Task: estimate the r2SCAN result for Ba3RuN3 (P63/m).
Answer: ⟨q_Bader⟩(Ba) 1.25 e, ⟨q_Bader⟩(Ru) 0.66 e and ⟨q_Bader⟩(N) -1.42 e

Task: estimate the r2SCAN result for YCo4Ge6 (I-42m).
Answer: free-carrier plasma frequency 2.73 eV, Fermi velocity vF (rms) 3.33 ×10⁵ m/s, resistivity–mean free path product (ρλ) 23.2 ×10⁻¹⁶ Ω m², ωp,min 1.65 eV, maximum plasma frequency 3.13 eV and product of bulk resistivity and mean free path (ρ0λ) along the optimal axis 18.1 ×10⁻¹⁶ Ω m²

Q: What does r2SCAN give for ScNi9Al2 (P4/mmm)?
A: The C11 is 267 GPa, the C12 is 140 GPa, the C13 is 154 GPa, the C33 is 253 GPa, the C44 is 133 GPa and the C66 is 126 GPa.

Task: estimate the r2SCAN+rVV10 result for Pb4Bi2Te2Se5 (R-3m).
Answer: heat of formation -0.55 eV per atom